Relaxed structures from a DFT study of these cases:
- an O vacancy with 2 N in place of 2 O beside it near the interface of SiO2 on the polar faces of GaN
- an O vacancy near the interface of SiO2 on the polar faces of GaN

They can include metastable forms and reference structures, such as a clean host or a free molecule. Learned potentials proposed many of the starting structures, and made any amorphous part.

A periodic cell (Ga79H6N77O70Si33, charge +3, net moment 1 μB), relaxed in r2SCAN:
265
Lattice="11.4786 0 0 -0.4415 11.4701 0 0.483 -0.349 25.1699" pbc="T T T"
N 2.312 8.856 0.42
N 8.482 7.233 0.533
N 4.595 11.136 0.597
N 9.4 4.209 0.719
N 3.251 5.741 0.734
N 0.141 6.485 0.717
N 5.414 8.039 0.686
N 1.883 0.464 0.843
N 6.292 4.968 0.796
N 10.713 9.577 0.837
N 7.72 10.377 0.849
N 10.311 1.199 0.912
N 7.204 1.962 0.882
N 4.123 2.738 0.919
N 1.023 3.475 0.861
Ga 4.07 9.375 1.223
Ga 3.714 0.903 1.337
Ga 8.071 5.473 1.333
Ga 1.894 7.076 1.269
Ga 10.284 7.75 1.265
Ga 7.206 8.578 1.342
Ga 1.033 10.094 1.327
Ga 6.762 0.147 1.383
Ga 8.987 2.453 1.448
Ga 2.775 3.999 1.447
Ga 11.148 4.752 1.382
Ga 4.999 6.256 1.425
Ga 0.563 1.711 1.504
Ga 5.888 3.226 1.488
Ga 9.456 10.902 1.504
N 4.098 9.338 3.221
N 6.756 0.147 3.343
N 3.683 0.913 3.319
N 11.161 4.739 3.339
N 8.079 5.517 3.296
N 4.992 6.283 3.346
N 1.911 7.062 3.255
N 10.265 7.79 3.253
N 7.194 8.555 3.291
N 1.033 10.083 3.288
N 0.589 1.69 3.427
N 8.96 2.458 3.4
N 5.874 3.217 3.413
N 2.78 3.991 3.376
N 9.423 10.861 3.428
Ga 0.132 6.54 3.911
Ga 5.419 8.079 3.941
Ga 2.357 8.832 3.938
Ga 1.922 0.392 3.966
Ga 10.294 1.185 4.031
Ga 7.194 1.926 4.006
Ga 4.097 2.693 4
Ga 1.013 3.484 4.001
Ga 9.393 4.253 3.984
Ga 6.323 5.013 3.987
Ga 3.218 5.785 3.96
Ga 8.521 7.291 3.951
Ga 10.752 9.557 3.951
Ga 7.638 10.34 3.973
Ga 4.547 11.103 3.955
N 1.909 0.394 5.926
N 1.011 3.472 5.94
N 9.385 4.258 5.941
N 6.309 5.015 5.936
N 3.232 5.772 5.913
N 0.138 6.536 5.891
N 8.514 7.296 5.911
N 5.429 8.066 5.914
N 2.36 8.84 5.908
N 10.757 9.569 5.907
N 7.638 10.339 5.931
N 4.551 11.104 5.925
N 10.294 1.178 5.984
N 7.181 1.932 5.953
N 4.087 2.701 5.96
Ga 8.947 2.462 6.544
Ga 11.169 4.746 6.529
Ga 1.914 7.053 6.508
Ga 10.28 7.805 6.539
Ga 9.42 10.829 6.539
Ga 6.757 0.14 6.564
Ga 3.663 0.9 6.569
Ga 0.608 1.68 6.566
Ga 5.863 3.23 6.554
Ga 2.762 3.999 6.56
Ga 8.058 5.53 6.584
Ga 4.989 6.285 6.57
Ga 7.195 8.564 6.572
Ga 4.119 9.332 6.581
Ga 1.023 10.097 6.578
N 6.767 0.144 8.533
N 3.66 0.899 8.535
N 0.621 1.672 8.53
N 8.93 2.466 8.497
N 5.845 3.237 8.51
N 2.723 4.011 8.52
N 11.169 4.727 8.489
N 4.989 6.275 8.548
N 1.937 7.056 8.457
N 10.272 7.803 8.502
N 7.201 8.566 8.539
N 9.44 10.816 8.492
N 8.031 5.528 8.553
N 4.135 9.331 8.57
N 1.022 10.105 8.562
Ga 10.296 1.162 8.995
Ga 0.165 6.535 9.002
Ga 7.147 1.948 9.098
Ga 4.058 2.726 9.069
Ga 9.39 4.268 9.079
Ga 2.34 8.818 9.138
Ga 0.982 3.447 9.208
Ga 6.27 4.99 9.239
Ga 3.217 5.775 9.16
Ga 8.515 7.299 9.191
Ga 5.465 8.034 9.201
Ga 10.75 9.557 9.207
Ga 7.683 10.349 9.162
Ga 4.565 11.137 9.163
Ga 1.917 0.405 9.252
N 10.241 1.195 10.894
N 0.231 6.532 10.89
N 4.003 2.755 10.96
N 9.379 4.258 11.046
N 7.138 1.969 11.101
N 3.232 5.764 11.128
N 2.375 8.817 11.105
N 7.743 10.37 11.099
N 0.906 3.411 11.249
N 8.517 7.275 11.182
N 5.487 8.044 11.216
N 10.782 9.5 11.233
N 4.584 11.149 11.198
N 1.942 0.415 11.296
Ga 8.938 2.462 11.32
N 6.226 4.956 11.252
Ga 4.139 9.332 11.495
Ga 11.139 4.838 11.636
Ga 10.347 7.628 11.649
Ga 6.848 0.16 11.748
Ga 5.722 3.134 11.747
Ga 1.907 7.028 11.724
Ga 9.516 10.921 11.737
Ga 3.752 1.043 11.769
Ga 0.423 1.541 11.844
Ga 2.725 3.981 11.772
Ga 8.015 5.471 11.77
Ga 7.267 8.627 11.846
Ga 1.072 10.06 11.92
Ga 4.946 6.274 11.964
O 10.678 5.963 13.101
N 10.966 0.348 13.198
O 4.89 2.012 13.211
H 2.788 3.965 13.309
H 1.722 6.922 13.277
O 7.232 0.19 13.506
O 8.186 5.275 13.548
O 7.31 8.999 13.63
O 1.391 9.727 13.666
O 4.863 6.387 13.781
Si 9.613 5.474 14.249
Si 7.152 10.387 14.432
Si 10.288 0.33 14.685
Si 4.917 2.431 14.811
O 3.172 8.084 14.813
O 6.028 3.63 14.87
O 10.039 4.033 14.864
Si 2.358 9.483 14.918
O 3.505 10.652 14.91
O 8.658 10.809 15.036
Si 3.963 6.692 15.088
O 2.822 5.515 15.22
O 3.451 2.933 15.283
O 9.68 6.662 15.345
O 0.933 3.632 15.643
O 6.05 10.288 15.609
N 10.785 1.515 15.725
O 5.356 1.207 15.754
Si 2.474 4.08 15.886
Si 10.892 3.216 15.981
O 7.363 5.804 16.035
Si 4.679 11.085 15.956
Si 6.735 4.296 16.179
O 1.526 9.525 16.287
O 4.766 6.805 16.523
Si 8.54 6.863 16.469
O 8.212 8.449 16.626
O 7.836 3.251 16.722
O 10.485 9.877 16.824
O 5.566 4.454 17.292
O 10.281 3.402 17.477
O 2.608 4.203 17.461
Si 0.476 9.544 17.492
Si 8.997 9.607 17.468
O 4.205 10.745 17.457
O 8.054 10.912 17.668
Si 5.245 5.954 17.853
O 9.101 6.415 17.916
Si 8.751 3.185 18.069
O 0.478 8.11 18.253
O 0.894 10.723 18.527
O 6.579 6.431 18.686
O 8.575 1.77 18.802
Si 2.727 4.9 18.898
O 4.035 5.862 18.913
Si 4.834 -0.189 18.98
Si 7.965 0.282 18.972
O 9.368 9.162 18.986
O 6.37 0.288 19.1
O 8.268 4.323 19.12
Si 8.093 5.94 19.098
O 3.921 1.141 19.188
O 1.436 5.806 19.23
Si 0.946 7.304 19.585
O 2.891 3.648 19.884
Si 1.134 -0.151 20.026
O 3.998 10.071 20.01
O 1.517 1.419 20.115
Si 3.006 2.073 20.155
O 2.189 8.107 20.236
Si 9.38 10.071 20.341
O 8.089 11.034 20.315
O 8.558 6.573 20.504
O 10.649 11.059 20.468
O 11.187 7.146 20.633
Si 2.823 9.418 20.936
O 1.677 10.559 21.064
Si 9.738 7.354 21.299
O 9.4 8.931 21.471
O 3.728 2.065 21.602
O 5.463 0.077 22.293
O 3.219 8.984 22.47
Si 4.656 1.395 22.684
O 9.7 6.781 22.846
O 5.873 2.292 23.353
O 5.689 8.951 23.386
O 11.134 4.539 23.541
O 1.169 7.581 23.474
O 4.99 4.338 23.596
O 8.471 4.493 23.605
O 2.382 4.951 23.58
O 1.096 1.187 23.731
O 9.743 2.228 23.66
O 6.995 6.523 23.689
O 4.359 6.802 23.745
O 7.771 -0.243 23.811
O 8.25 8.627 23.845
Si 2.261 8.699 23.769
O 9.896 10.638 23.82
Ga 5.59 10.691 23.796
O 3.673 0.89 23.896
Ga 0.82 5.85 23.927
O 1.528 10.155 23.888
Ga 6.736 4.493 24.028
Si 8.585 7.065 23.971
Ga 10.831 0.884 24.102
Si 9.847 3.768 24.068
Si 3.813 5.315 24.123
Si 5.739 7.57 24.097
Si 8.431 10.17 24.247
Si 2.247 0.23 24.257
H 7.71 1.581 25.027
H 1.509 3.078 25.006
H 11.143 9.353 24.991
H 4.669 2.428 25.074

A periodic cell (Ga79H6N77O70Si33, charge +4), relaxed in r2SCAN:
265
Lattice="11.4786 0 0 -0.4415 11.4701 0 0.483 -0.349 25.1699" pbc="T T T"
N 2.303 8.848 0.435
N 8.455 7.206 0.523
N 4.593 11.117 0.614
N 9.379 4.186 0.716
N 3.224 5.735 0.724
N 0.116 6.482 0.717
N 5.406 8.014 0.689
N 6.249 4.889 0.755
N 10.707 9.563 0.835
N 1.888 0.462 0.851
N 10.313 1.187 0.918
N 7.195 1.93 0.905
N 1.008 3.47 0.861
N 7.718 10.356 0.858
N 4.105 2.722 0.963
Ga 10.25 7.736 1.249
Ga 4.067 9.349 1.215
Ga 8.017 5.44 1.276
Ga 1.875 7.067 1.258
Ga 7.194 8.55 1.325
Ga 1.026 10.09 1.314
Ga 6.758 0.116 1.39
Ga 3.714 0.883 1.351
Ga 8.978 2.435 1.439
Ga 2.759 3.999 1.439
Ga 11.121 4.744 1.361
Ga 4.994 6.214 1.377
Ga 0.564 1.704 1.499
Ga 5.875 3.19 1.522
Ga 9.452 10.889 1.497
N 4.09 9.318 3.226
N 3.676 0.89 3.339
N 11.147 4.723 3.333
N 8.059 5.493 3.273
N 4.985 6.256 3.322
N 1.898 7.046 3.255
N 10.251 7.774 3.25
N 7.186 8.535 3.288
N 1.022 10.07 3.287
N 6.75 0.123 3.357
N 0.582 1.675 3.431
N 8.952 2.436 3.403
N 5.867 3.189 3.444
N 2.768 3.975 3.378
N 9.417 10.844 3.43
Ga 0.123 6.523 3.905
Ga 8.508 7.261 3.939
Ga 5.413 8.05 3.929
Ga 2.35 8.813 3.935
Ga 10.746 9.535 3.948
Ga 1.915 0.371 3.972
Ga 10.29 1.165 4.032
Ga 7.192 1.897 4.018
Ga 4.083 2.672 4.011
Ga 1.003 3.47 4
Ga 9.378 4.236 3.972
Ga 6.313 4.994 3.984
Ga 3.214 5.769 3.952
Ga 7.635 10.31 3.974
Ga 4.543 11.076 3.965
N 1.898 0.378 5.936
N 1.001 3.457 5.942
N 9.374 4.239 5.938
N 6.301 4.999 5.935
N 3.226 5.759 5.906
N 0.13 6.522 5.886
N 8.507 7.276 5.906
N 5.421 8.048 5.908
N 2.35 8.827 5.907
N 10.75 9.553 5.909
N 7.632 10.319 5.936
N 4.543 11.087 5.934
N 10.287 1.159 5.99
N 7.178 1.913 5.968
N 4.076 2.686 5.968
Ga 11.157 4.736 6.531
Ga 1.906 7.041 6.511
Ga 10.269 7.789 6.542
Ga 9.411 10.809 6.542
Ga 6.748 0.121 6.575
Ga 3.654 0.886 6.581
Ga 0.6 1.669 6.573
Ga 8.942 2.447 6.55
Ga 5.853 3.218 6.561
Ga 2.753 3.992 6.567
Ga 8.046 5.514 6.589
Ga 4.978 6.272 6.577
Ga 7.183 8.543 6.573
Ga 4.109 9.314 6.587
Ga 1.014 10.08 6.59
N 6.76 0.128 8.542
N 3.653 0.887 8.543
N 0.611 1.659 8.544
N 8.931 2.445 8.515
N 5.841 3.223 8.514
N 2.719 4.002 8.518
N 11.161 4.717 8.483
N 4.985 6.261 8.546
N 1.935 7.044 8.451
N 10.265 7.791 8.504
N 7.196 8.547 8.539
N 9.434 10.794 8.501
N 8.027 5.511 8.556
N 4.128 9.316 8.571
N 1.015 10.09 8.574
Ga 10.292 1.133 8.99
Ga 0.166 6.524 9.01
Ga 7.138 1.933 9.113
Ga 4.051 2.716 9.083
Ga 9.389 4.257 9.089
Ga 0.981 3.447 9.209
Ga 6.263 4.978 9.249
Ga 3.215 5.766 9.182
Ga 8.512 7.282 9.204
Ga 5.457 8.018 9.208
Ga 2.338 8.798 9.157
Ga 10.75 9.534 9.222
Ga 7.67 10.327 9.164
Ga 4.555 11.119 9.175
Ga 1.915 0.391 9.269
N 10.233 1.176 10.911
N 0.23 6.529 10.884
N 3.994 2.752 10.969
N 7.13 1.959 11.108
N 9.376 4.245 11.051
N 3.225 5.765 11.127
N 2.372 8.807 11.116
N 7.738 10.357 11.104
N 0.904 3.423 11.233
N 8.513 7.265 11.189
N 5.482 8.036 11.215
N 4.574 11.139 11.206
N 1.933 0.415 11.308
Ga 8.923 2.459 11.346
N 6.22 4.948 11.257
N 10.781 9.49 11.272
Ga 4.132 9.319 11.514
Ga 11.136 4.844 11.632
Ga 10.347 7.595 11.692
Ga 9.508 10.888 11.718
Ga 6.833 0.152 11.756
Ga 3.75 1.043 11.79
Ga 0.444 1.59 11.827
Ga 5.713 3.13 11.764
Ga 2.725 3.993 11.793
Ga 8.006 5.462 11.783
Ga 1.898 7.014 11.78
Ga 7.256 8.608 11.856
Ga 1.09 10.049 11.939
Ga 4.931 6.267 11.972
O 10.643 5.987 13.078
N 10.905 0.554 13.19
O 4.894 2.009 13.216
H 2.747 3.949 13.326
H 1.671 6.942 13.305
O 7.227 0.187 13.506
O 8.184 5.247 13.556
O 7.285 8.993 13.635
O 1.386 9.785 13.698
O 4.864 6.395 13.786
Si 9.612 5.467 14.251
Si 7.142 10.383 14.438
Si 10.222 0.429 14.696
Si 4.937 2.442 14.819
O 6.049 3.64 14.848
O 10.079 4.022 14.827
O 3.196 8.118 14.801
Si 2.375 9.511 14.938
O 3.522 10.682 14.921
O 8.673 10.809 14.98
Si 3.976 6.724 15.101
O 3.477 2.951 15.29
O 2.851 5.54 15.27
O 9.694 6.656 15.339
O 0.967 3.653 15.634
O 6.062 10.301 15.629
O 5.388 1.224 15.762
N 10.829 1.507 15.761
Si 10.933 3.206 15.95
Si 2.506 4.093 15.911
O 7.375 5.827 16.024
Si 4.692 11.106 15.978
Si 6.746 4.319 16.16
O 1.568 9.534 16.318
O 4.795 6.849 16.525
Si 8.559 6.876 16.468
O 8.253 8.466 16.625
O 7.848 3.274 16.705
O 10.53 9.875 16.841
O 5.567 4.477 17.261
O 10.296 3.39 17.444
O 2.613 4.173 17.49
Si 0.517 9.567 17.526
Si 9.047 9.608 17.485
O 4.213 10.776 17.476
O 8.109 10.92 17.664
Si 5.26 5.973 17.846
O 9.123 6.419 17.907
Si 8.76 3.189 18.051
O 0.518 8.136 18.295
O 0.932 10.762 18.548
O 6.599 6.432 18.678
O 8.586 1.779 18.786
Si 2.749 4.893 18.919
O 4.046 5.87 18.898
Si 4.873 -0.193 19.01
Si 8.01 0.279 18.972
O 9.409 9.168 19.004
O 6.418 0.255 19.105
O 8.3 4.33 19.106
Si 8.115 5.949 19.092
O 1.452 5.795 19.24
O 3.988 1.145 19.26
Si 0.976 7.295 19.61
O 2.943 3.656 19.917
O 4.037 10.047 20.015
Si 1.192 -0.137 20.064
O 1.616 1.418 20.232
Si 3.103 2.092 20.242
O 2.236 8.071 20.263
O 8.147 11.052 20.319
Si 9.434 10.081 20.358
O 8.579 6.589 20.491
O 10.701 11.073 20.496
O 11.215 7.133 20.659
Si 2.864 9.394 20.942
O 1.711 10.521 21.081
Si 9.756 7.352 21.305
O 9.446 8.935 21.485
O 3.897 2.159 21.655
O 5.444 0.082 22.318
O 3.252 8.962 22.479
Si 4.793 1.479 22.775
O 9.677 6.752 22.843
O 5.709 8.955 23.412
O 5.99 2.283 23.548
O 4.93 4.457 23.505
O 1.14 7.62 23.496
O 8.387 4.425 23.634
O 11.081 4.553 23.552
O 2.326 5.003 23.577
O 1.122 1.195 23.747
O 9.748 2.205 23.657
O 6.973 6.536 23.666
O 7.783 -0.246 23.827
O 4.288 6.88 23.784
O 8.284 8.623 23.848
Si 2.281 8.698 23.769
O 9.913 10.634 23.843
Ga 5.599 10.692 23.795
O 3.715 0.956 23.928
Ga 0.761 5.881 23.906
Si 8.533 7.039 23.944
O 1.594 10.177 23.893
Ga 6.634 4.07 23.963
Ga 10.856 0.879 24.089
Si 9.8 3.752 24.052
Si 3.767 5.366 24.097
Si 5.738 7.548 24.082
Si 8.442 10.159 24.248
Si 2.298 0.255 24.253
H 7.674 1.543 25.048
H 1.497 3.07 25.006
H 11.135 9.339 24.988
H 4.667 2.399 25.117

A periodic cell (Ga79H6N77O70Si33, charge +4), relaxed in r2SCAN:
265
Lattice="11.4786 0 0 -0.4415 11.4701 0 0.483 -0.349 25.1699" pbc="T T T"
N 2.302 8.862 0.436
N 8.458 7.223 0.523
N 4.595 11.131 0.609
N 9.379 4.203 0.716
N 3.224 5.751 0.724
N 0.116 6.497 0.718
N 5.409 8.03 0.688
N 6.25 4.907 0.752
N 10.71 9.58 0.834
N 1.892 0.478 0.851
N 10.315 1.203 0.916
N 7.197 1.946 0.898
N 1.01 3.489 0.859
N 7.721 10.369 0.85
N 4.107 2.74 0.958
Ga 10.252 7.753 1.25
Ga 4.069 9.364 1.213
Ga 3.719 0.9 1.345
Ga 8.018 5.457 1.275
Ga 1.875 7.081 1.259
Ga 7.196 8.566 1.325
Ga 1.029 10.107 1.316
Ga 6.761 0.132 1.381
Ga 8.979 2.451 1.434
Ga 2.762 4.017 1.44
Ga 11.122 4.76 1.361
Ga 4.995 6.23 1.376
Ga 0.567 1.722 1.494
Ga 5.877 3.207 1.517
Ga 9.453 10.904 1.493
N 4.089 9.339 3.225
N 6.75 0.145 3.349
N 3.68 0.914 3.333
N 11.148 4.748 3.333
N 8.059 5.518 3.273
N 4.983 6.279 3.321
N 1.897 7.068 3.254
N 10.251 7.798 3.252
N 7.186 8.557 3.287
N 1.023 10.091 3.289
N 0.584 1.7 3.425
N 8.951 2.461 3.398
N 5.867 3.213 3.439
N 2.769 3.999 3.378
N 9.417 10.866 3.426
Ga 0.123 6.548 3.906
Ga 8.509 7.286 3.939
Ga 5.412 8.072 3.928
Ga 2.351 8.833 3.935
Ga 10.746 9.558 3.947
Ga 1.919 0.396 3.962
Ga 10.29 1.19 4.02
Ga 7.192 1.92 4.011
Ga 4.086 2.696 4.006
Ga 1.004 3.494 3.997
Ga 9.379 4.26 3.969
Ga 6.313 5.018 3.98
Ga 3.214 5.793 3.954
Ga 7.633 10.334 3.967
Ga 4.543 11.098 3.96
N 1.902 0.41 5.924
N 1.001 3.488 5.94
N 9.376 4.272 5.935
N 6.298 5.03 5.932
N 3.222 5.791 5.911
N 0.127 6.554 5.89
N 8.507 7.309 5.911
N 5.418 8.075 5.908
N 2.35 8.849 5.909
N 10.748 9.583 5.912
N 7.626 10.35 5.928
N 4.541 11.114 5.931
N 10.286 1.193 5.976
N 7.175 1.943 5.96
N 4.079 2.715 5.963
Ga 8.94 2.478 6.538
Ga 11.16 4.769 6.53
Ga 1.899 7.066 6.524
Ga 10.271 7.818 6.546
Ga 9.404 10.848 6.523
Ga 6.745 0.152 6.569
Ga 3.656 0.917 6.574
Ga 0.599 1.695 6.558
Ga 5.855 3.248 6.557
Ga 2.757 4.02 6.559
Ga 8.045 5.543 6.579
Ga 4.977 6.299 6.578
Ga 7.179 8.576 6.566
Ga 4.108 9.342 6.584
Ga 1.021 10.113 6.572
N 6.755 0.165 8.537
N 3.656 0.926 8.538
N 0.609 1.686 8.523
N 8.925 2.486 8.498
N 5.845 3.262 8.513
N 2.724 4.035 8.511
N 11.167 4.758 8.485
N 8.024 5.547 8.547
N 1.914 7.073 8.476
N 10.263 7.834 8.527
N 7.183 8.589 8.537
N 9.418 10.849 8.479
N 4.979 6.292 8.554
N 4.12 9.348 8.571
N 1.027 10.133 8.553
Ga 10.286 1.184 8.983
Ga 0.155 6.55 9.05
Ga 7.14 1.969 9.107
Ga 4.058 2.752 9.075
Ga 9.391 4.292 9.075
Ga 0.986 3.468 9.186
Ga 3.209 5.795 9.184
Ga 8.487 7.317 9.177
Ga 5.446 8.052 9.208
Ga 2.33 8.832 9.157
Ga 10.751 9.62 9.161
Ga 7.665 10.369 9.161
Ga 4.553 11.153 9.17
Ga 1.918 0.432 9.258
Ga 6.268 5.013 9.255
N 10.23 1.238 10.899
N 4.008 2.796 10.965
N 9.386 4.287 11.019
N 0.161 6.571 10.967
N 7.132 1.994 11.107
N 3.198 5.801 11.14
N 2.356 8.836 11.118
N 7.734 10.399 11.103
N 0.923 3.428 11.18
N 8.498 7.316 11.188
N 5.467 8.067 11.219
N 10.787 9.618 11.198
N 4.572 11.171 11.199
N 1.943 0.453 11.304
Ga 8.92 2.51 11.342
N 6.243 4.993 11.274
Ga 10.308 7.796 11.469
Ga 4.119 9.355 11.511
Ga 11.15 4.813 11.661
Ga 9.492 10.972 11.72
Ga 6.827 0.19 11.762
Ga 3.757 1.083 11.782
Ga 0.441 1.613 11.821
Ga 5.724 3.169 11.764
Ga 2.713 4.013 11.772
Ga 8.047 5.495 11.798
Ga 1.873 7.049 11.806
Ga 7.233 8.656 11.855
Ga 1.096 10.1 11.933
Ga 4.925 6.293 11.972
N 10.906 0.549 13.194
O 4.898 2.017 13.203
H 2.71 3.953 13.311
O 11.04 5.434 13.348
H 1.665 6.977 13.339
O 7.217 0.206 13.515
O 8.38 5.188 13.525
O 7.259 9.011 13.633
O 1.369 9.76 13.687
O 4.85 6.351 13.789
Si 9.777 5.241 14.325
Si 7.138 10.4 14.441
Si 10.277 0.378 14.719
Si 4.927 2.43 14.811
O 3.186 8.081 14.794
O 6.08 3.587 14.865
Si 2.366 9.479 14.921
O 3.522 10.638 14.891
O 8.677 10.8 14.976
O 9.923 3.796 15.059
Si 3.957 6.681 15.101
O 3.454 2.95 15.238
O 2.805 5.516 15.257
O 9.806 6.498 15.357
O 6.064 10.311 15.639
O 0.924 3.605 15.718
O 5.333 1.203 15.76
N 10.936 1.356 15.857
Si 2.475 4.065 15.903
O 7.434 5.731 16.008
Si 4.668 11.081 15.969
Si 10.929 3.054 16.088
Si 6.78 4.242 16.19
O 1.568 9.5 16.305
Si 8.641 6.759 16.448
O 4.787 6.79 16.52
O 8.325 8.355 16.591
O 7.831 3.176 16.793
O 10.536 9.828 16.841
O 5.582 4.432 17.264
O 2.675 4.137 17.473
Si 0.527 9.537 17.521
Si 9.057 9.52 17.475
O 4.164 10.738 17.455
O 10.306 3.208 17.593
O 8.102 10.823 17.67
Si 5.275 5.924 17.844
O 9.155 6.31 17.913
Si 8.74 3.086 18.139
O 0.536 8.116 18.308
O 0.944 10.744 18.527
O 6.623 6.382 18.664
O 8.538 1.677 18.867
Si 2.767 4.855 18.905
O 4.071 5.825 18.91
Si 4.834 -0.245 18.993
Si 7.98 0.166 18.984
O 9.415 9.078 18.995
O 6.39 0.149 19.087
Si 8.13 5.882 19.099
O 8.295 4.26 19.166
O 1.461 5.755 19.189
O 3.983 1.112 19.252
Si 0.985 7.242 19.604
O 2.916 3.614 19.904
Si 1.171 -0.18 20.047
O 3.984 10.009 20.005
O 1.619 1.364 20.25
Si 3.098 2.055 20.238
O 2.246 7.99 20.285
Si 9.432 10.009 20.338
O 8.103 10.918 20.326
O 10.661 11.055 20.43
O 8.589 6.547 20.491
O 11.23 7.048 20.653
Si 2.832 9.343 20.943
O 1.642 10.431 21.069
Si 9.776 7.297 21.303
O 9.505 8.885 21.48
O 3.903 2.148 21.642
O 5.445 0.083 22.315
O 3.244 8.953 22.483
Si 4.8 1.482 22.77
O 9.683 6.729 22.852
O 5.717 8.963 23.405
O 5.995 2.292 23.537
O 4.928 4.462 23.508
O 1.124 7.637 23.507
O 8.387 4.427 23.632
O 11.091 4.55 23.555
O 2.327 5.023 23.574
O 1.128 1.21 23.747
O 9.748 2.213 23.66
O 6.98 6.548 23.668
O 7.788 -0.236 23.821
O 4.297 6.889 23.783
O 8.302 8.634 23.831
Si 2.273 8.708 23.776
O 9.92 10.647 23.836
Ga 5.605 10.698 23.792
O 3.72 0.969 23.926
Ga 0.758 5.892 23.906
Si 8.54 7.051 23.943
O 1.6 10.193 23.891
Ga 6.635 4.08 23.96
Ga 10.861 0.891 24.088
Si 9.802 3.76 24.053
Si 3.769 5.379 24.097
Si 5.744 7.559 24.081
Si 8.449 10.169 24.24
Si 2.303 0.271 24.253
H 7.677 1.56 25.041
H 1.5 3.092 25.003
H 11.139 9.353 24.986
H 4.665 2.42 25.111
